Computed values

- gaseous cyclo[C(CO)CHCHCHCH], 10 Pa mixed with 100 Pa of N<sub>2</sub>: unimolecular rate theory on ωB97M-V//PBE0-D3(BJ) (remark: this method missed its lab check on main-group rates; faster routes may be missing; the fastest channel needs a change of spin, so may be far slower) log10(k<sub>max</sub> / s⁻¹) for total one-step unimolecular decomposition at 100 °C, with k<sub>max</sub> an upper bound -23.2, log10(k<sub>max</sub> / s⁻¹) for total one-step unimolecular decomposition at 200 °C, with k<sub>max</sub> an upper bound -14.4, log10(k<sub>max</sub> / s⁻¹) for total one-step unimolecular decomposition at 300 °C, with k<sub>max</sub> an upper bound -8.6, log10(k<sub>max</sub> / s⁻¹) for total one-step unimolecular decomposition at 400 °C, with k<sub>max</sub> an upper bound -4.7, T at which k<sub>uni</sub>,max = 0.01 s⁻¹ (upper bound, all one-step unimolecular decomposition channels) 490 °C
- gaseous PtCl2, 10 Pa in 100 Pa of N2: unimolecular rate theory on CCSD(T)//PBE0-D3(BJ) (remark: the same calculation in ωB97M-V missed its lab check on main-group rates; the program warned about an electronic state; spin-orbit coupling is treated only roughly) log10(k<sub>max</sub> / s⁻¹) for total one-step unimolecular decomposition at 100 °C, with k<sub>max</sub> an upper bound -34.7, log10(k<sub>max</sub> / s⁻¹) for total one-step unimolecular decomposition at 200 °C, with k<sub>max</sub> an upper bound -25.2, log10(k<sub>max</sub> / s⁻¹) for total one-step unimolecular decomposition at 300 °C, with k<sub>max</sub> an upper bound -19.0, log10(k<sub>max</sub> / s⁻¹) for total one-step unimolecular decomposition at 400 °C, with k<sub>max</sub> an upper bound -14.7
- gaseous Ru(Me-amd)2(CO)2, 10 Pa in 100 Pa of N2, Me-amd: N,N'-dimethylacetamidinate: unimolecular rate theory on ωB97M(2)//PBE0-D3(BJ) (remark: the same calculation in ωB97M-V missed its lab check on main-group rates) log10(k<sub>max</sub> / s⁻¹) for total one-step unimolecular decomposition at 100 °C, with k<sub>max</sub> an upper bound -6.8, log10(k<sub>max</sub> / s⁻¹) for total one-step unimolecular decomposition at 200 °C, with k<sub>max</sub> an upper bound -1.5, log10(k<sub>max</sub> / s⁻¹) for total one-step unimolecular decomposition at 300 °C, with k<sub>max</sub> an upper bound 2.0, log10(k<sub>max</sub> / s⁻¹) for total one-step unimolecular decomposition at 400 °C, with k<sub>max</sub> an upper bound 4.4
- gaseous CH3C(CH3)NCHCH2, 10 Pa mixed with 100 Pa of N<sub>2</sub>: unimolecular rate theory on CCSD(T)//PBE0-D3(BJ) (remark: the same calculation in ωB97M-V missed its lab check on main-group rates; faster routes may be missing) log10(k<sub>max</sub> / s⁻¹) for total one-step unimolecular decomposition at 100 °C, with k<sub>max</sub> an upper bound -31.3, log10(k<sub>max</sub> / s⁻¹) for total one-step unimolecular decomposition at 200 °C, with k<sub>max</sub> an upper bound -20.5, log10(k<sub>max</sub> / s⁻¹) for total one-step unimolecular decomposition at 300 °C, with k<sub>max</sub> an upper bound -13.5, log10(k<sub>max</sub> / s⁻¹) for total one-step unimolecular decomposition at 400 °C, with k<sub>max</sub> an upper bound -8.6, T at which k<sub>uni</sub>,max = 0.01 s⁻¹ (upper bound, all one-step unimolecular decomposition channels) 605 °C